{"compound": "Cu2Sb", "space_group": "P4/nmm", "system": "(001) surface, 12.3 Å film", "method": "DFT-LDA", "remark": "doubtful: it includes the strain energy of another functional's geometry", "surface energy [J/m2]": 0.73}
{"compound": "cubic LaFeO3", "space_group": "Pm-3m", "method": "GGA-PBE", "net moment [μB/atom]": 0.60, "experiment": "LaFeO3 (orthorhombic perovskite, Pnma): saturation moment per atom 0.0088 μB (single crystal, in a saturating field, weak ferromagnetic moment of canted antiferromagnet)"}
{"compound": "ordered Ge0.75Si0.25", "space_group": "P3m1, #156", "system": "neutral missing silicon atom, 36-atom cell", "method": "r²SCAN", "remark": "doubtful", "net spin moment of the cell [μB]": 0.242, "largest spin moment on one atom [μB]": 0.042}
{"compound": "SiTe2", "space_group": "I-42d, #122", "system": "(110)-oriented surface, 15.5 Å film", "method": "PBE0@PBE", "calculated band gap [eV]": 2.23}